Calculated properties

harmonic transition-state theory on RPBE//rev-vdW-DF2 gives the reaction Al(CH3CH(CH2)CH3)2* + TiI4* → Al(CH3CH(CH2)CH3)2I* + TiI3* on Al-terminated Al3Ti(110) a log10 k_fwd (s⁻¹ per site, unit coverages) at 200 °C of 2.9, a log10 k_fwd (s⁻¹ per site, unit coverages) at 300 °C of 4.5, a log10 k_fwd (s⁻¹ per site, unit coverages) at 400 °C of 5.6 and a log10 of the reverse reaction rate per site in s⁻¹ at unit coverages and 300 °C of 6.0.

RPBE on r²SCAN+rVV10 geometries predicts that single zirconium adatom on suspended monolayer PtS2 (1T polytype) without defects (remark: the same calculation in r2SCAN+rVV10 missed its lab check; at its deepest site the atom has taken the place of one Pt, which it pushed off) has a binding energy at the most stable site, relative to the free atom (positive = bound) of 7.15 eV.

a mean-field microkinetic model on RPBE//rev-vdW-DF2 (worse than guessing on published processes) predicts that thermal atomic layer deposition of copper on Cu(111) with copper acetylacetonate (Cu(acac)2) followed by O2 and then H2 (doses: 10 Pa for 2 s then 100 Pa for 10 s then 100 Pa for 10 s, with 5 s purges, acac: acetylacetonate) (remark: this model missed its lab check; the precursor already loosens a ligand as it lands; the model has no sink for the precursor's carbon, so any that stays limits growth; saturation is unsure, as dense layers rebuild the surface; no growth of Cu, with solid Cu2O favoured; that may be false, as this functional puts deposition too far uphill) has a net Cu loading per cycle at T = 100 °C of 0.00 atoms/nm² and a net Cu loading per cycle at T = 200 °C of 0.00 atoms/nm².

r²SCAN predicts that P-site-doped AlP (F-43m) with 3.8×10²⁰ C atoms per cm³ (1.56% of that sublattice) (periodic dopants in charge state q = 0, undoped lattice parameters from r2SCAN, w/o SOC) (remark: the same calculation in HSE06 missed its lab check) has a calculated change in Eg on adding as many holes to the undoped host in jellium of 0.013 eV, a conductivity effective mass of the undoped host with an equal hole concentration in jellium of 0.628 m_e and an unscreened free-carrier plasma energy of the dopant-free host under p-type jellium doping to the same carrier concentration of 0.913 eV.